Simulation summary

When the (10-11) surface plane of hcp Ag [P63/mmc] (film thickness 6.6 Å) is calculated with HSE06, the work function Φ is 4.27 eV. In experiments on Ag (phase not stated), the work function is 4.3 eV (in vacuum). We ran r2SCAN on the (110) surface plane of Fe2CuAl3 [P4/mmm] (film thickness 4.1 Å) and found that its work function Φ is 4.54 eV. We ran r2SCAN on the (11-20) surface plane of MgScPd4Sn2 [R-3m] (film thickness 4.6 Å) and found that its work function Φ is 3.98 eV. We ran r2SCAN on a sheet of MnNiSTe [R3m] (1-layer-thick film) (remark: doubtful) and found that its work function Φ is 4.84 eV. When the (11-20) surface of SrAu6Ge [R-3m] (17.1 Å film) is calculated with HSE06, the work function Φ is 4.70 eV. When the (0001) surface plane of NiSn3 [P63/m] (film thickness 7.9 Å) is calculated with TM, the work function Φ is 4.10 eV. We ran vdW-DF-C09 on the (100) surface plane of YMn2Si2 [I4/mmm] (film thickness 5.8 Å) and found that its work function Φ is 3.89 eV. When a (10-10) film of Mg3Y2Au4 (about 8 Å thick (on the ordered crystal's own axes)) is calculated with r2SCAN, the work function Φ is 3.25 eV. When a (0001) film of Cr2Mn (parent-cubic {111} orientation, with a thickness of about 12 Å) is calculated with LDA, the work function Φ is 4.29 eV. We ran HSE06 on a (11-20) film of NiCuAl3 (thickness: approx. 8 Å) and found that its work function Φ is 4.26 eV. We ran LDA on a (010) film of Sc2ZrNiAu2Al3 (approximately 12 Å in thickness, {10-10}-oriented in the parent hexagonal frame, silver in place of the outermost gold) and found that its work function Φ is 3.38 eV. We ran LDA on a (100) film of CaPtAl (thickness: approx. 7 Å) and found that its work function Φ is 4.39 eV. We ran PBEsol on the (010) surface plane of Y6PdCu5 [Cmmm] (film thickness 21.8 Å) and found that its work function Φ is 3.24 eV. When the (10-10) surface plane of BaCaF2 [R-3m] (film thickness 3.8 Å) is calculated with PBEsol, the work function Φ is 2.52 eV. When the (101) surface of ZrTiSn [P4/nmm] (10.6 Å film) is calculated with HSE12, the work function Φ is 2.74 eV. When a neutral indium-site vacancy (next to 1 In and 3 S) in a sheet of In2TeS (36 atoms/cell) is calculated with r2SCAN (remark: doubtful), the work function Φ is 5.90 eV. When the (11-20) surface plane of CaLaPd4Ge2 [P-6m2] (film thickness 10.9 Å) is calculated with vdW-DF3-opt1, the work function Φ is 3.93 eV. When the (11-20) surface plane of La3N2S [P-3m1] (film thickness 3.8 Å) is calculated with optB88-vdW, the work function Φ is 2.42 eV. We ran HSE06 on the (001) surface of MgY4Te5 [I4/m] (9.1 Å film) and found that its work function Φ is 2.76 eV. When a (110) film of Ti2TaIr (about 9 Å thick, with Co for the outermost Ir) is calculated with GAM, the work function Φ is 4.00 eV. When a (101) film of NbPd (parent-cubic {111} orientation, with a thickness of about 9 Å) is calculated with WC, the work function Φ is 4.73 eV. When the (100) surface of Ir5Pt [Cmmm] (3.8 Å film) is calculated with vdW-DF-cx, the work function Φ is 5.67 eV. We ran PBEsol on the (100) surface of BaCaSb [P4/nmm] (9.9 Å film) and found that its work function Φ is 2.68 eV. We ran HSE06 on a (110) film of Ni2CuSb (ca. 10 Å thick, outermost copper exchanged for silver) and found that its work function Φ is 4.56 eV. We ran PBEsol on the (100) surface plane of NbMoO4 [I-4m2] (film thickness 6.0 Å) and found that its work function Φ is 4.26 eV. When a sheet of HfTiVSe6 [Cm] (2-layer slab) is calculated with r2SCAN+D3(BJ), the work function Φ is 5.83 eV. When a (010) film of LaRu2B2 (about 9 Å thick, with Nd for the outermost La) is calculated with PBEsol, the work function Φ is 4.15 eV. When the (110) surface plane of Ti4CrPd3 [P4/mmm] (film thickness 4.1 Å) is calculated with PBEsol+SOC, the work function Φ is 4.02 eV. When a sheet of CoSeBr [Pmmn] (2 layers) is calculated with LDA, the work function Φ is 5.91 eV. We ran WC on a (100) film of La2Ru2Ga2C (about 13 Å thick (on the ordered crystal's own axes)) and found that its work function Φ is 3.73 eV. When a niobium dopant on a tungsten site in a sheet of Ag2WSe4 (1 of 4 replaced) is calculated with HSE06, the work function Φ is 5.82 eV. We ran HSE06 on the (100) surface plane of Ir3Ni [I4/mmm] (film thickness 3.7 Å) and found that its work function Φ is 5.56 eV.